First-principles data

Q: What does DD-PBE0 on HSE06 geometries give for Co on Sn's site in rutile SnO2 [P42/mnm] (charge 0, spin 1/2, about D2h symmetry, nucleus: Co with 6 O at 1.91 to 1.93 Å, part of the defect and with the most spin) (remark: not checked against measurements)?
A: The e²Qq/h (⁵⁹Co) is -132 MHz.

Q: What does PBEsol give for a cluster of 5 Pt atoms on pristine, unpassivated wurtzite ZnO(10$\bar{1}$0) (lowest-lying isomer found, unreacted with the support) (remark: the same calculation in r2SCAN+rVV10 missed its lab check; the intact adatom is only metastable; rests on an intact structure that is metastable against reacting with the surface)?
A: The detachment energy of one atom to an isolated adatom is 2.26 eV.

Task: estimate the r2SCAN-D4//ωB97X-D3(BJ) result for the gas-phase protolysis YCp3 + HCOOH → Y(HCOO)Cp2 + CpH (remark: the same calculation in ωB97M-V missed its lab check on activation energies).
Answer: singlet TS enthalpy relative to isolated reactants (T = 298 K) -49.9 kJ/mol

Task: estimate the r2SCAN result for an O atom (neighbours Ga at 1.85 Å (which has 4 O), Ga at 1.90 Å (3 O), Zn at 1.91 Å (3 O); 2.63 Å from the defect) at an O vacancy with one H 3.4 Å away (charge 0; as H on metal; the missing O was bonded to 1 Ga and 3 Zn; the metals nearest to the vacant site are Zn at 1.7 Å, Ga at 1.8 Å, Zn at 2.0 Å, In at 3.2 Å and Ga at 3.5 Å) in amorphous 3:2:1 indium-gallium-zinc oxide (remark: a learned potential made the glass; this form is never the stable one in HSE06).
Answer: s-like net spin within the atom's PAW radius 0.005 electrons and p component of the local spin magnetization in the PAW sphere 0.061 electrons

Task: estimate the r2SCAN+rVV10 result for the band of the N-H stretch of hydrogen-bonded NH bonded to two Si (the lower in wavenumber of 2 such; one mode per cell) at the reacting site after the step N-H* + SiHCl3 → N-SiHCl2* + HCl on NH$_2$/NH-terminated β-Si$_3$N$_4$(0001) (6.0 NH$_2$ nm⁻², 6.0 NH nm⁻²) (1.5 nm² per periodic cell) (remark: such values missed their lab check in r2SCAN+rVV10; the product may have lower forms; rough for a hydrogen-bonded group).
Answer: anharmonic vibrational frequency in the Morse approximation 3013 cm⁻¹

Q: What does PBEsol ΔSCF on r2SCAN+rVV10 geometries give for a C atom (in C3H9Si; bonded to 3 H and Si; C-Si 1.87 Å) of reacted SiMe3Cl (split into C3H9Si (on O) and Cl (on Zr)) on fluorinated monoclinic ZrO2(001), with 7.5 bridging F per nm² (coverage 0.93 per nm²) (remark: its lab check passed, but had no case like this; other products may be lower)?
A: The C 1s binding energy (referenced to the vacuum level of the adsorbate-free surface, calibrated to one measured line) is 289.53 eV.

Q: What does HSE06 give for V_O+F near the SiO$_2$/Si$_{0.75}$Ge$_{0.25}$(001) interface, with the Si$_{0.75}$Ge$_{0.25}$ strained to Si (a-SiO$_2$ side of interface 1, d = 0.4 Å) (remark: one site in one model; its depth differs with its charge; this method missed its lab check)?
A: The 29Si isotropic hyperfine interaction at the main spin-bearing atom, charge state 0 is -481.1 MHz.

Q: What does r2SCAN give for a Ga atom (bonded to 4 O; 3.88 Å from the defect) at interstitial H (charge -1; as a hydroxyl; nearest metals Ga at 2.5 Å, Ga at 2.6 Å, Ga at 2.9 Å, Ga at 3.2 Å and Ga at 3.2 Å) in a-Ga$_2$O$_3$ (remark: not checked against measurements; a learned potential made the glass; it may ionize in a larger cell; metals trap two of the electrons; without the cell's charged background, about 0.2 eV higher per unit of positive charge; with the core hole its sign may differ)?
A: The Ga 1s binding energy shift without final-state effects, relative to the Ga average in the defect-free film is -0.23 eV and the initial-state ΔBE(Ga 1s) vs. the same atom without the defect is -0.27 eV.

Task: estimate the r2SCAN+rVV10 with HSE06 band edges result for interstitial Pt in Al$_4$Sb$_3$As [P$\bar{4}$3m] (chemically ordered alloy, elemental reservoirs (Δμ$_i$ = 0 for all species)) (remark: a lower state may be missing; not checked against measurements).
Answer: ΔH$_f$ (E$_F$ = E$_{VBM}$ + E$_g$/2) 0.72 eV and most stable charge state with the Fermi level at midgap 0.00 e

Q: What does r2SCAN-D4/SMD//B3LYP-D4 give for aqueous-phase Si–N bond scission by HF + H$_3$O⁺ in the SiCN model cluster SiF$_3$-NHSi(CH$_3$)$_3$ (3 extra explicit H2O, [preassociated etchant] = 1 M, associative mechanism) (remark: this method missed its lab check; no saddle was found, so a constrained structure stands in for it)?
A: The relative Gibbs energy of TS1 (Si-F bond forming and H transfer, 25 °C, separated reactants taken as zero) is 42.3 kJ/mol.

Q: What does transition-state theory on rev-vdW-DF2//r2SCAN+rVV10 give for the reaction OH* + phenol → OPh* + H2O (surface group's replacement) on hydroxylated anatase TiO$_2$(001), OH_t density = 4.7 nm⁻² (t = terminal) (in-plane supercell area 1.28 nm²) (remark: not checked against measurements; the products lie above the transition state)?
A: The lg(r/s⁻¹) per free surface site, gas → TS, 1 Torr, 100 °C is 2.6, the lg(r/s⁻¹) per free surface site, gas → TS, 1 Torr, 200 °C is 2.1, the lg(r/s⁻¹) per free surface site, gas → TS, 1 Torr, 300 °C is 1.7, the lg(r/s⁻¹) per free surface site, gas → TS, 1 Torr, 400 °C is 1.5, the common logarithm of the rate constant in s⁻¹ for the adsorbed reactant to cross the barrier at 100 °C is 5.3 and the common logarithm of the rate constant in s⁻¹ for the adsorbed reactant to cross the barrier at 200 °C is 6.8.

Task: estimate the HISS result for a Ga vacancy near the interface of amorphous SiO2 on amorphous InGaZnO4 (2.6 Å into the amorphous InGaZnO4 from interface 1) (remark: one site in one model; shallow levels aren't counted; the defect moves or rebonds away from this site; includes a wider rearrangement of the stack).
Answer: stable charge state at the a-InGaZnO$_4$ VBM 3 e and q at E$_F$ = E$_{CBM}$ of amorphous InGaZnO$_4$ -3 e

Q: What does ωB97X-D3(BJ) give for the gas-phase oxidative addition WCp2 + PH3 → WH(PH2)Cp2?
A: The Hirshfeld partial charge on the W atom of the first reactant is 0.20 e, the bond distance d(P–H) (reactant 2, reacting bond) is 1.42 Å, the P–H Mayer bond order in the second reactant (reacting bond) is 0.98 and the q$_{Hirshfeld}$(P) in reactant 2 is 0.02 e.

Q: What does ωB97M-V//ωB97X-D3(BJ) give for the gas-phase ReCl$_5$ + AlH(CH$_3$)$_2$ ligand-exchange product complex before dissociation into ReHCl$_4$ and Al(CH$_3$)$_2$Cl (spin triplet) (remark: not checked against measurements; strong spin-orbit coupling is left out)?
A: The enthalpy relative to the separated reactants at 298 K is -227.3 kJ/mol.

Task: estimate the r2SCAN result for an O atom (bonded to 1 In and 2 Ga at 1.81 to 2.18 Å) in amorphous oxide of In and Ga in the atomic ratio 1:1 (non-defective cell, melt-quench realization 5) (remark: such values missed their lab check; a learned potential made the glass).
Answer: ¹⁷O C_Q 4.56 MHz and quadrupole asymmetry parameter η 0.45

Task: estimate the B3LYP-D4/C-PCM result for the first transition state in the aqueous cleavage of the Sn-O bond of Sn(CH3)2(OH)-OSn(OH)2CH3 (a cluster model of a tin-oxo resist) by HF with H3O⁺ (3 further explicit waters, etchant at 1 mol/L, its parts already together, a path on which the metal first binds the new group; at this point: Sn-F forms and H transfer).
Answer: d(Sn–O) for the bond to the leaving group 2.177 Å, abs(ν$_{imag}$) 42 cm⁻¹, Sn···F distance for the bond being formed 2.909 Å and angle between the incoming and leaving groups at the reaction center 68 deg